First-principles data

[HSE] monoclinic gallia, Ge_Ga-N_O, charge +1, spin 1/2, on the Ga site with 4 O at a mean 1.84 Å and the O site with 3 Ga at a mean 1.87 Å, about C1 symmetry, nucleus: N with 1 Ge at 1.83 Å and 2 Ga at 1.91 to 2.01 Å, part of the defect and with the most spin: net p spin on the atom (in its PAW sphere) = 0.569 electrons
[HSE] monoclinic zirconium oxide (P2_1/c, No. 14), W_Zr defect, charge -1, spin 3/2, about C1 symmetry, nucleus: O with 3 Zr at 2.09 to 2.16 Å, 2.76 Å from the atom with the most spin: net p spin on the atom (in its PAW sphere) = 0.022 electrons
[HSE] α-aluminium oxide, Hg_Al defect, charge 0, spin 1/2, about C1 symmetry, nucleus: O with 4 Al at 1.84 to 2.00 Å, 6.01 Å from the atom with the most spin: net p spin on the atom (in its PAW sphere) = 0.018 electrons
[HSE] HfZrO4 (Pc), N on O's site next to Y on Zr's site, polar orthorhombic phase, Hf and Zr in alternate (001) planes, charge +3, spin 1/2, on the O site with 1 Hf and 2 Zr at a mean 2.11 Å, about C1 symmetry, nucleus: O with 1 N at 1.35 Å, 1 Zr at 2.24 Å, 1 Hf at 2.30 Å and 1 Y at 2.45 Å, 1.35 Å from the atom with the most spin: net p spin on the atom (in its PAW sphere) = 0.097 electrons